DFT results

| compound | space group | system | functional | remark | result |
|---|---|---|---|---|---|
| w-CoO(0001) with a bridging OH density of 5.7 × 10¹⁴ cm⁻² (Co native oxide model) | - | reaction [C5H7O2]* + Ru(tmm)(CO)3 → [C5H7O2]Ru(tmm)(CO)2* + CO (Ru(tmm)(CO)3 = tricarbonyl(trimethylenemethane)ruthenium) at a full inhibitor layer of acetylacetone (enol) (bound by Hacac + OH* → C5H7O2* + H2O; 2.8 per nm²), less one molecule per cell,, surface cell area 1.40 nm² | rev-vdW-DF2//r2SCAN+rVV10 | not checked against measurements; a higher saddle may lie on the way; this method nearly closes the oxide's gap | ΔE‡ relative to the separated reactants 2.15 eV; Ea from the adsorbed state 2.63 eV |
| a-InGaZnO (In:Ga:Zn = 4:1:1) | - | O atom (bonded to 2 Ga and 1 Zn; 3.21 Å from the defect) at interstitial H (charge +1; as a hydroxyl; nearest metals Zn at 2.5 Å, In at 2.6 Å, Ga at 2.6 Å, In at 2.7 Å and In at 3.0 Å) | HSE06 on r2SCAN geometries | such values missed their lab check; a learned potential made the glass | C_Q (e²qQ/h) of ¹⁷O 4.33 MHz |
| InGaZnO4 in a low-density amorphous state at 5.24 g/cm³ | - | Ga atom (bonded to 4 O at 1.82 to 1.87 Å) (the highest in coupling of 3 such), melt-quench model no. 4, without defects | DFT (r2SCAN) | such values missed their lab check; a learned potential made the glass | ⁷¹Ga quadrupolar coupling constant C_Q 25.5 MHz; quadrupolar asymmetry 0.22 |
| aqueous-phase Zr–O bond scission by HF + H3O⁺ in the ZrO2 model cluster Zr(OH)2F-OZr(OH)3 | - | via initial addition of the incoming ligand to the metal, 1 M etchant as a preformed complex, 3 added explicit waters | ωB97M-V/C-PCM//B3LYP-D4 | this method missed its lab check; the metal has fewer neighbors than in many solids, so may react far more easily than its film; the metal may hold too few waters; ωB97M-V's barriers on metals are below measured ones; forms with a further bridge, which can be much lower, were left out | ΔG‡ at 25 °C (maximum rise in G from the reactants or any prior minimum) 73.8 kJ/mol; log10 of the Eyring rate constant per bond (s⁻¹) at 25 °C and 1 M preassociated etchant -0.1 |
| bare Ru(0001) surface | - | reaction Ru(tmm)(CO)3 → C7H5O3Ru* + H* (by C-H scission; Ru(tmm)(CO)3 = tricarbonyl(trimethylenemethane)ruthenium) at a full inhibitor layer of trimethylamine (bound by NMe3 → C3H8N* + ½ H2; 3.2 per nm²), less one molecule per cell,, surface cell area 1.57 nm² | r2SCAN+rVV10 | not checked against measurements; other bonds change too; the top may be a constrained point on the way into the layer | ΔE‡ relative to the separated reactants -0.41 eV; ΔETS = ETS(with inhibitor) − ETS(without inhibitor), best site on each surface 3.22 eV |
| free pair of neutral magnesium and zinc atoms | - | spin-polarized (unrestricted), lowest state found | scalar-relativistic r2SCAN | - | difference between the numbers of majority- and minority-spin electrons at 1.2 Å 2; difference between the numbers of majority- and minority-spin electrons at 1.3 Å 2; difference between the numbers of majority- and minority-spin electrons at 1.4 Å 2; difference between the numbers of majority- and minority-spin electrons at 1.5 Å 2; difference between the numbers of majority- and minority-spin electrons at 1.6 Å 2; difference between the numbers of majority- and minority-spin electrons at 1.8 Å 0.00 |
| anation of [In(H2O)6]³⁺ by C7H5N2⁻ in aqueous medium to yield [In(C7H6N2)(OH)(H2O)4]²⁺ and H2O | - | ligand, in any protonation state: benzimidazole | r2SCAN-D4/SMD//B3LYP-D4 with no outer waters | the same calculation in ωB97M-V/SMD missed its lab check; the method's mean absolute error on like measurements is 8.8 log units | log10 of the complex formation constant at 25 °C 20.6 |
| zinc-blende Ge0.5Si0.5 | - | Be_Si, modeled as ordered, charge state q = -2 | DFT (PBEsol) | - | direction-independent on-site spring constant k of beryllium 8.9 eV/Å² |
| hafnium(IV) silicate (HfSiO4) | I41/amd, No. 141 | In_Hf, under the most favourable growth conditions for the dopant, Δμ_In = -2.98 eV and Δμ_Hf = -9.33 eV relative to the elemental phases | r2SCAN with HSE06 band edges + a polaron self-interaction correction | not checked against measurements | E_f(q = 0, EF = E_VBM) 2.48 eV |
| α-cristobalite SiO2(101) with 4.9 NH2 per nm² | - | band of the Si-N stretch of NH bonded to Hf and Si (mixed with the motion of the slab's own bonds; bend of NH bonded to Hf and Si; one mode per cell) at the reacting site after the step N-H* + Hf(NEtMe)4 → N-Hf(NEtMe)3* + HNEtMe, 1.6 nm² cell | rev-vdW-DF2 | one of several forms of this termination; the product may have lower forms | mean bond length ⟨r⟩ of the stretching bonds 1.702 angstrom |
| gas-phase reaction LiCp + H2O → Li(OH) + CpH | - | - | CCSD(T)//PBE0-D3(BJ) | not checked against measurements | heat of reaction at 298 K (ΔH, negative if exothermic) 79.0 kJ/mol |
| bare Pt(111) surface | - | reaction Hacac → acac* + H* (by O-H scission; Hacac = acetylacetone (enol)), surface cell area 1.07 nm² | r2SCAN+rVV10 | not checked against measurements; its electronic state is in doubt | adsorbed-product state energy with respect to the isolated reactants -1.00 eV |
| amorphous Si3N4 with NH2 and NH surface densities of 4.3 and 4.3 nm⁻², respectively | - | C atom (in C4H8O; bonded to 3 H and C) of reacted butanal (inserted into a surface Si-N bond), coverage = 0.86/nm2 | PBEsol ΔSCF on r2SCAN+rVV10 geometries | not checked against measurements; one small patch, and a learned potential made the glass; the surface is metastable, as it has a lower form; other products may be lower | core-level C 1s binding-energy shift (relative to C bonded to 3 H and C in gaseous butanal) -1.25 eV |
| a-Si4O5N2 | - | reaction Si-O + H2O → Si-OH + H-O of one molecule with one Si-O bond, a single 1.64 Å bond, picked for its low TS energy, between the attacked Si (bound to 3 O, 1 N) and the leaving O (bound to 2 Si, bond angle 94°) | transition-state theory on r2SCAN+rVV10 | not checked against measurements; a learned potential made the glass; no tunnelling or back reaction | base-10 logarithm of the ZPE-inclusive rate prefactor in s⁻¹ at 25 °C 13.2; lg k at 400 °C (rate constant k in s⁻¹, reactant molecule already beside the bond) 6.4; log10 of the reaction rate per bond in s⁻¹ at 400 °C, in equilibrium with the gas at 1 bar 3.6; base-10 logarithm of the ZPE-inclusive rate prefactor in s⁻¹ at 400 °C 12.2; lg k at 900 °C (rate constant k in s⁻¹, reactant molecule already beside the bond) 8.5; log10 of the reaction rate per bond in s⁻¹ at 900 °C, in equilibrium with the gas at 1 bar 4.4 |
| wurtzite GaN with 33.3% Y on the cation sublattice | - | (0001) thin film under +1% biaxial strain, one quasirandom Ga32Y16N48 supercell, monodomain state | DFT-LDA | not checked against measurements | elastic modulus C11 234 GPa; elastic modulus C12 128 GPa; elastic modulus C13 117 GPa; elastic modulus C33 206 GPa; elastic modulus C44 67 GPa |
| gas-phase reaction Te(NHtBu)2 → Te(NH2)(NHtBu) + Me2C=CH2 | - | - | PBE0-D3(BJ) | - | absolute value of the TS imaginary frequency 1132 cm^-1; C···H separation in the TS structure for the bond undergoing scission 1.683 angstrom; N···C separation in the TS structure for the bond undergoing scission 1.572 angstrom; N-H distance of the forming bond at the TS 1.147 angstrom |